Formula & Symmetry & System & Theory & Remark & Result \\
\hline
bare Ru(0001) & - & C atom (bonded to 3 H and C; one of 2 alike) of intact adsorbed 3-hexyne, coverage 0.99 per nm² & r²SCAN ΔSCF on r²SCAN+rVV10 geometries & not checked against measurements & core-level C 1s binding-energy shift (relative to C bonded to 3 H and C in gaseous hexyne, after adding the adsorbate-free surface's work function) -1.12 eV; initial-state part of the C 1s shift (relative to C bonded to 3 H and C in gaseous hexyne, after adding the adsorbate-free surface's work function) 0.95 eV; final-state (screening) part of the C 1s shift (relative to C bonded to 3 H and C in gaseous hexyne, after adding the adsorbate-free surface's work function) -2.07 eV \\
nitrogen-containing SiO$_{2}$ on the ±(0001) surfaces of 4H-SiC & - & C atom (bonded to 4 Si at 1.88 to 1.93 Å; 0.7 Å into the 4H-SiC from the interface at the C face (000-1) of 4H-SiC) in a stack & HSE06 ΔSCF & atoms' shifts narrowly missed their lab check; one small model of the interface & ΔBE(C 1s) vs. the 4H-SiC interior mean 0.69 eV \\
H-terminated Si(100)-(2×1) (one H per dimer atom) & - & C atom (in C2HF3O2; bonded to 2 O and C, and to Si of the surface) of reacted CF3COOH (inserted into a surface Si-Si bond), coverage 0.85 per nm² & r²SCAN ΔSCF on r²SCAN+rVV10 geometries & not checked against measurements; other products may be lower & C 1s core-electron binding energy shift (ΔCEBE) relative to C bound to 2 O and C in an isolated CF$_{3}$COOH molecule -3.88 eV; initial-state C 1s CLS vs. C with 2 O and one C as nearest neighbors in CF$_{3}$COOH vapor -0.90 eV; core-hole screening contribution to the C 1s binding energy shift with respect to C bound to 2 O and another C in gaseous CF$_{3}$COOH -2.98 eV \\
clean Mo(110) surface & - & C atom (in CH2O; bonded to 2 H and O, and to 2 Mo of the surface) of the adsorbed product of the step OMe* → H2C=O* + H* (earlier: OMe is adsorbed alone), coverage 0.89 per nm² & r²SCAN ΔSCF on r²SCAN+rVV10 geometries & not checked against measurements; the product may have lower forms & core-level C 1s binding-energy shift (relative to C bonded to 3 H and O in gaseous MeOH, after adding the adsorbate-free surface's work function) -2.60 eV; initial-state part of the C 1s shift (relative to C bonded to 3 H and O in gaseous MeOH, after adding the adsorbate-free surface's work function) 1.59 eV; final-state (screening) part of the C 1s shift (relative to C bonded to 3 H and O in gaseous MeOH, after adding the adsorbate-free surface's work function) -4.19 eV \\
4H-carborundum & P6$_{3}$mc & sulfur-for-silicon substitution, 4H polytype, charge 0, on the Si site with 4 C at 1.88 to 1.89 Å, atom: C with 1 S at 1.80 Å and 3 Si at 1.87 to 1.95 Å, 1.8 Å from the defect & HSE06 ΔSCF on r²SCAN geometries & such values missed their lab check & ΔE$_{B}$(C 1s) relative to the same site in the perfect lattice 1.31 eV; C 1s BE shift referenced to the mean over C sites in the pristine host 1.28 eV \\
amorphous SiO2 with 4.1 OH per nm² & - & C atom (bonded to 3 H and C; one of 2 alike) of intact adsorbed AlMe2(OiPr), coverage 0.69 per nm² & PBEsol ΔSCF on r²SCAN+rVV10 geometries & not checked against measurements; one small patch, and a learned potential made the glass; the surface is metastable, as it has a lower form; at best metastable, as a reacted form is lower & ΔE$_{B}$(C 1s) vs. C bonded to 3 H and C in AlMe2(OiPr)(g) 0.19 eV \\
AlN(0001), with NH2 on three in four of the top Al atoms and NH3 on the rest & - & C atom (in CHO2, which has no bond to the surface; bonded to H and 2 O) of reacted HCOOH (split into CHO2 (with no bond to the surface) and H (on N)), coverage 1.00 per nm² & PBEsol ΔSCF on r²SCAN+rVV10 geometries & not checked against measurements; the slab has an unscreened polarization field; other products may be lower & C 1s CLS (ref. C bonded to H and 2 O in HCOOH gas) -4.04 eV \\
bare CoSi2(111), ending in a Si-Co-Si trilayer & - & C atom (bonded to H, 2 C and Mg; one of 3 alike) of intact adsorbed MgCp2, coverage 0.91 per nm² & r²SCAN ΔSCF on r²SCAN+rVV10 geometries & not checked against measurements; partly dissociated, with a bond stretched by over 18% & core-level C 1s binding-energy shift (relative to C bonded to H, 2 C and Mg in gaseous MgCp2, after adding the adsorbate-free surface's work function) -0.11 eV; initial-state part of the C 1s shift (relative to C bonded to H, 2 C and Mg in gaseous MgCp2, after adding the adsorbate-free surface's work function) 2.08 eV; final-state (screening) part of the C 1s shift (relative to C bonded to H, 2 C and Mg in gaseous MgCp2, after adding the adsorbate-free surface's work function) -2.19 eV \\
hydroxylated α-Al$_{2}$O$_{3}$ (0001) facet with bridge-bonded OH at a surface concentration of 15.3/nm² & - & C atom (in C5H5Ru; bonded to H, 2 C and Ru; one of 5 alike) of the adsorbed product of the step O-H* + RuCp2 → O-Ru(C5H5)* + CpH, coverage 0.73 per nm² & r²SCAN ΔSCF on r²SCAN+rVV10 geometries & not checked against measurements; the product may have lower forms & core-level C 1s binding-energy shift (relative to C bonded to H, 2 C and Ru in gaseous RuCp2) -1.44 eV; initial-state part of the C 1s shift (relative to C bonded to H, 2 C and Ru in gaseous RuCp2) -0.74 eV; final-state (screening) part of the C 1s shift (relative to C bonded to H, 2 C and Ru in gaseous RuCp2) -0.70 eV \\
clean Cu(111) surface & - & C atom (bonded to H, C and N; 3.0 Å above the adsorbate-free surface's top heavy atom) of intact adsorbed imidazole, coverage 1.14 per nm² & r²SCAN ΔSCF on r²SCAN+rVV10 geometries & not checked against measurements; the hole is probably overscreened in this small cell & core-level C 1s binding-energy shift (relative to C bonded to H, C and N in gaseous imidazole, 1.37 and 1.37 Å from its heavy neighbours, after adding the adsorbate-free surface's work function) -0.15 eV; final-state (screening) part of the C 1s shift (relative to C bonded to H, C and N in gaseous imidazole, 1.37 and 1.37 Å from its heavy neighbours, after adding the adsorbate-free surface's work function) -2.28 eV \\
bare Ir(111) & - & C atom (in C5H5Ru; bonded to H, 2 C and Ru; one of 5 alike) of the adsorbed product of the step RuCp2 → Ru(C5H5)* + C5H5*, coverage 0.98 per nm² & r²SCAN ΔSCF on r²SCAN+rVV10 geometries & not checked against measurements; the product may have lower forms & chemical shift of the carbon 1s binding energy relative to C with one H, 2 C and one Ru as neighbours in ruthenocene vapour, with the surface's pre-adsorption work function added 0.00 eV; initial-state part of the C 1s shift (relative to C bonded to H, 2 C and Ru in gaseous RuCp2, after adding the adsorbate-free surface's work function) 2.16 eV; final-state (screening) part of the C 1s shift (relative to C bonded to H, 2 C and Ru in gaseous RuCp2, after adding the adsorbate-free surface's work function) -2.16 eV \\
TiN(111), with a full layer of O in the places of the next N, and H on one O in three & - & C atom (bonded to 3 H and O; one of 4 alike) of intact adsorbed Hf(OMe)4, coverage 1.08 per nm² & PBEsol ΔSCF on r²SCAN+rVV10 geometries & not checked against measurements; an idealized termination; the hole is probably overscreened in this small cell & core-level C 1s binding-energy shift (relative to C bonded to 3 H and O in gaseous Hf(OMe)4, after adding the adsorbate-free surface's work function) -0.93 eV \\